| compound | symmetry | system | method | remark | result |
|---|---|---|---|---|---|
| CuRhO2 | P6_3/mmc | - | Meep, on r²SCAN with the gap of HSE06 | - | 248 nm extinction ratio as a wire-grid polarizer 48.0 dB; transmission of the wire grid at 248 nm 39 % |
| chalcopyrite lithium gallium telluride | I-42d | gap: G0W0, wavelength: 248, period: 100, width: 30, height: 150 | Meep, on r²SCAN+rVV10 with the gap of G0W0 from r²SCAN | - | 248 nm extinction ratio as a wire-grid polarizer 44.6 dB; transmission of the wire grid at 248 nm 38 % |
| MgRuB4 | Pbam | - | Meep, on r²SCAN | - | 248 nm extinction ratio as a wire-grid polarizer 34.7 dB; transmission of the wire grid at 248 nm 44 % |
| rutile titanium dioxide | P4_2/mnm | gap: HSE06, wavelength: 248, period: 100, width: 30, height: 150 | an index that was given by hand | with an index that was given by hand | 248 nm extinction ratio as a wire-grid polarizer 51.4 dB; transmission of the wire grid at 248 nm 41 %; n (film, λ = 248 nm) 2.79; Im(ñ) of the film at 248 nm 1.69 |
| Li4Cu2Te3 | P-3m1 | - | Meep, on r²SCAN+D4 with the gap of HSE06 | - | 248 nm extinction ratio as a wire-grid polarizer 41.6 dB; transmission of the wire grid at 248 nm 40 % |
| Ba3SbN | P6_3/mmc | - | Meep, on r²SCAN with the gap of HSE06 | - | 248 nm extinction ratio as a wire-grid polarizer 24.3 dB; transmission of the wire grid at 248 nm 44 % |
| indium bismuthide | P4/nmm | - | Meep, on r²SCAN+rVV10 | - | 248 nm extinction ratio as a wire-grid polarizer 22.2 dB; transmission of the wire grid at 248 nm 57 % |
| KGaTe2 | C2 | - | Meep, on r²SCAN+rVV10 with the gap of HSE06 | - | 248 nm extinction ratio as a wire-grid polarizer 44.7 dB; transmission of the wire grid at 248 nm 40 % |